{"compound": "three-coordinate Si site (bonded to 2 Si and 1 O) close to the interface in the Si(001)/nitrided SiO2 IL/HfO2 stack", "system": "0.4 Å into the Si from interface 4, the lower (001) face of Si against SiO2, total charge 0, reaction: Si• + H2 → Si-H + H", "method": "RPBE", "remark": "one path at one site in one model; the same calculation in HSE06 missed its lab check", "reaction energy from isolated reactants to isolated products [eV]": 1.09}